Formula & Space group & Method & Enthalpy of mixing ΔH$_{mix}$ from the C2/c end members SrGaF$_5$ and BaGaF$_5$ [meV atom⁻¹] \\
\hline
BaSrGa2F10 & C2 & DFT-PBEsol & 2.740 \\